DFT results

Task: estimate the r2SCAN+rVV10 result for the (11-1) surface of AgMg2InSe4 (Cm).
Answer: surface energy 0.5 J/m²

Task: estimate the DFT-r2SCAN result for the (111) surface of Fe2CoGa (F-43m).
Answer: surface energy 2.2 J/m²

Task: estimate the r2SCAN+rVV10 result for the (310) surface of SnSb2 (Cmmm).
Answer: surface energy 0.5 J/m²

Task: estimate the DFT-r2SCAN result for the (111) face of BeAs<sub>2</sub> (C2/c).
Answer: surface energy 0.8 J/m²

Task: estimate the DFT-r2SCAN result for the (001) face of Al<sub>4</sub>Ga<sub>2</sub>Ru<sub>9</sub>Fe<sub>2</sub>Ta (C2/m).
Answer: surface energy 2.7 J/m²

Q: What does DFT-r2SCAN give for the (211) face of Nb<sub>4</sub>Ga<sub>4</sub>Sr<sub>7</sub>BaO<sub>24</sub> (P-43m) (remark: perhaps lowered by a distortion)?
A: The surface energy is 1.6 J/m².

Q: What does r2SCAN+rVV10 give for the (011) face of TiIn<sub>2</sub>S<sub>5</sub> (P-1) (remark: perhaps lowered by a distortion)?
A: The surface energy is 0.5 J/m².

Task: estimate the DFT-r2SCAN result for the (103) face of SnPt<sub>2</sub>Sc<sub>2</sub>Te (I-42d).
Answer: surface energy 1.3 J/m²

Task: estimate the DFT-r2SCAN result for the (110) face of Ti<sub>7</sub>Hf<sub>3</sub>O<sub>20</sub> (P2/c).
Answer: surface energy 1.3 J/m²

Task: estimate the r2SCAN+rVV10 result for the (11-20) face of Ga<sub>2</sub>SeS (P6<sub>3</sub>mc).
Answer: surface energy 0.9 J/m²

Q: What does DFT-r2SCAN give for the (112) surface of TaCuSi (I4/mmm)?
A: The surface energy is 1.8 J/m².

Task: estimate the DFT-PBEsol result for the (001) face of Sc<sub>3</sub>C<sub>4</sub> (I4/m).
Answer: surface energy 1.8 J/m²